| Compound | Space group | Method | Result |
|---|---|---|---|
| TlFeUSe3 | Cmcm | r2SCAN+rVV10 | thallium electric field gradient (Vzz) 3.76 ×10²¹ V/m²; EFG asymmetry parameter η at the Tl site 0.16; iron electric field gradient (Vzz) -9.28 ×10²¹ V/m²; EFG asymmetry parameter η at the Fe site 0.32 |
| Ni2RhZnN | P4/mmm | DFT (r2SCAN) | nickel electric field gradient (Vzz) 4.59 ×10²¹ V/m²; EFG asymmetry parameter η at the Ni site 0.77; modulus of the nickel nuclear quadrupole coupling e²Qq/h 18.0 MHz; highest NQR transition frequency for Ni 9.85 MHz; rhodium electric field gradient (Vzz) 3.05 ×10²¹ V/m²; EFG asymmetry parameter η at the Rh site 0.00 |
| ThPd6Pb | P4/mmm | DFT (r2SCAN) | thorium electric field gradient (Vzz) 5.25 ×10²¹ V/m²; EFG asymmetry parameter η at the Th site 0.00; modulus of the thorium nuclear quadrupole coupling e²Qq/h 395 MHz; highest NQR transition frequency for Th 118 MHz |
| PbMgSi2O6 | C2/c | DFT (r2SCAN) | lead electric field gradient (Vzz) 19.0 ×10²¹ V/m²; EFG asymmetry parameter η at the Pb site 0.14; magnesium electric field gradient (Vzz) -0.82 ×10²¹ V/m²; EFG asymmetry parameter η at the Mg site 0.96; modulus of the magnesium nuclear quadrupole coupling e²Qq/h 3.93 MHz; highest NQR transition frequency for Mg 1.05 MHz |
| CaLaAuTe3 | Cmcm | r2SCAN+rVV10 | calcium electric field gradient (Vzz) -1.24 ×10²¹ V/m²; EFG asymmetry parameter η at the Ca site 0.51; modulus of the calcium nuclear quadrupole coupling e²Qq/h 1.22 MHz; highest NQR transition frequency for Ca 0.255 MHz; lanthanum electric field gradient (Vzz) -2.04 ×10²¹ V/m²; EFG asymmetry parameter η at the La site 0.66 |
| SrMg10Ag2 | Fmmm | DFT (r2SCAN) | silver electric field gradient (Vzz) -3.76 ×10²¹ V/m²; EFG asymmetry parameter η at the Ag site 0.34 |
| Cu3Ag | Cmcm | DFT (r2SCAN) | silver electric field gradient (Vzz) 1.25 ×10²¹ V/m²; EFG asymmetry parameter η at the Ag site 0.69 |
| Cu2ZrTeSe2 | C2/m | DFT (r2SCAN) | zirconium electric field gradient (Vzz) -4.41 ×10²¹ V/m²; EFG asymmetry parameter η at the Zr site 0.64; modulus of the zirconium nuclear quadrupole coupling e²Qq/h 18.8 MHz; highest NQR transition frequency for Zr 5.27 MHz; tellurium electric field gradient (Vzz) -12.3 ×10²¹ V/m²; EFG asymmetry parameter η at the Te site 0.32 |
| RbCo2As2 | I4/mmm | DFT (r2SCAN) | rubidium electric field gradient (Vzz) -4.84 ×10²¹ V/m²; EFG asymmetry parameter η at the Rb site 0.00; modulus of the rubidium nuclear quadrupole coupling e²Qq/h 15.6 MHz; highest NQR transition frequency for Rb 7.80 MHz; cobalt electric field gradient (Vzz) -1.31 ×10²¹ V/m²; EFG asymmetry parameter η at the Co site 0.00 |
| Bi6MgO4(PO4)4 | P-1 | DFT (r2SCAN) | magnesium electric field gradient (Vzz) 3.33 ×10²¹ V/m²; EFG asymmetry parameter η at the Mg site 0.36; modulus of the magnesium nuclear quadrupole coupling e²Qq/h 16.0 MHz; highest NQR transition frequency for Mg 4.69 MHz |
| Y3PtO | Cmcm | DFT (r2SCAN) | oxygen electric field gradient (Vzz) 1.27 ×10²¹ V/m²; EFG asymmetry parameter η at the O site 0.67; modulus of the oxygen nuclear quadrupole coupling e²Qq/h 0.784 MHz; highest NQR transition frequency for O 0.219 MHz |
| Hf3NiCu2Al3 | P-62m | DFT (r2SCAN) | aluminum electric field gradient (Vzz) 0.66 ×10²¹ V/m²; EFG asymmetry parameter η at the Al site 0.12; modulus of the aluminum nuclear quadrupole coupling e²Qq/h 2.35 MHz; highest NQR transition frequency for Al 0.702 MHz |